Simulation summary

Within BEEF-vdW, W5MoN6 (P3m1) ((0001) in-plane biaxial strain of +2%) is found to have a mean atomic volume of 12.2 A^3/atom.
Within r2SCAN+rVV10, Mg2MnCl6 (C2/m) (spins alternating (010) planes) is found to have a calculated density of 2.648 g/cm³ and a mean nearest-neighbour (NN) spacing of 2.498 Å.
Within DFT-r2SCAN, Li4Zn3 (R-3m) (started as R-3m) is found to have a mean atomic volume of 14.8 A^3/atom.
SrGeP2O8 (C2/m) (+2.4% biaxial strain in the (001) plane) was studied in DFT-r2SCAN, where its maximum first-shell P–neighbour separation r_max equals 1.568 Å and its strain along the (001) plane normal equals -1.291 %.
An atomically thin sheet of bismuth telluride chloride (BiTeCl) was studied in DFT (LDA) (remark: doubtful), where its ionization potential (IP) equals 6.04 eV.
Ti2InTe4 (P2/m) was studied in SG4 (remark: doubtful), where its density of states N(E) averaged over approximately EF ± 0.2 eV equals 0.707 states/eV per atom.
In5AlP4Sb2 (Cm) (under uniaxial strain of +0.5% in the [010] direction) was studied in PET-OMAD-S (machine-learned potential), where its mean atomic volume equals 27.4 A^3/atom.
Within r2SCAN+D3(BJ), carbon ditelluride (CTe2) (Pbcn) ((001) in-plane biaxial strain of -1.2%) is found to have a hole effective mass (harmonic mean over directions) of 0.359 mₑ, a ΔE vs. the undeformed cell of 0.457 meV per atom and an average in-plane stress (tensile positive) of -0.180 GPa.
CrHfF6 (I4/mmm) (antiferromagnetic order between adjacent (101) planes) was studied in HSEsol, where its largest on-site spin moment equals 3.757 Bohr magnetons.
TaTiVHfS8 (P2/m) was studied in HSE06+D3(BJ), where its net spin moment equals 0.17 μ_B/atom.
Li3AgLu4S8 (P-3m1) was studied in PET-OMat-S (machine-learned potential), where its mean atomic volume equals 20.2 A^3/atom.
SrAuSn2 (Cmcm) (under uniaxial strain of -1% in the [100] direction) was studied in DFT-r2SCAN, where its density of states N(E) averaged over approximately EF ± 0.2 eV equals 0.317 states/eV per atom, its ΔE vs. the undeformed cell equals 0.436 meV per atom and its axial stress under uniaxial loading (tensile positive) equals -0.419 GPa.